Simulation summary

DFT (r2SCAN) gives BaGa2O3S in Imm2 a cell volume per atom of 17.5 Å3/atom. r2SCAN+rVV10 predicts that GeS2 in C2/c has a D_calc of 3.24 g/cm^3, an E_compound − E_competing phases of 44 meV/atom and a cohesive energy per atom of 3.74 eV per atom. Measurements on GeS2 (orthorhombic, Fdd2) find a density of 2.94 g/cm³ (287 K). Measurements on GeS2 (phase not stated) find a cohesive energy of 3.63 eV per atom (heats of formation). r2SCAN+rVV10 gives Pb15OsTe24 in P1 a magnetization M of 0.00 μB/atom. DFT (LDA) gives the (1 0 0) face of Y8C3O2 in C2/m a surface energy γ of 1.17 J m-2. RPBE predicts that the (0 1 1) face of SrMo5O8 in P21/c has an adsorption energy of atomic hydrogen at the GGA-RPBE level of -0.04 eV. a learned potential, harmonic, on a structure that the potential relaxed and DFT didn't predicts that Ba3SnO5 in I4/mcm has a wavenumber of the lowest-lying q = 0 optical phonon computed with an ML potential (negative for an unstable mode) of -88 1/cm, a maximum phonon frequency at Γ from a machine-learned interatomic potential (no NAC) of 718 1/cm, a lowest phonon frequency at cell-doubling wavevectors from a machine-learning potential (negative if imaginary) of -122 1/cm, a frequency of the most unstable phonon mode with a machine-learned interatomic potential (negative, or 0 if all modes are stable) of -122 1/cm and a highest phonon frequency from a machine-learned interatomic potential of 744 1/cm. r2SCAN+rVV10 predicts that the (1 1 2) face of ordered Mg0.5Cd0.5Te0.75Se0.25 in P-4m2 has a surface energy γ of 0.54 J m-2. DFT (r2SCAN) gives AgMoO2(AsO4) in Pnma a cell volume per atom of 13.2 Å3/atom.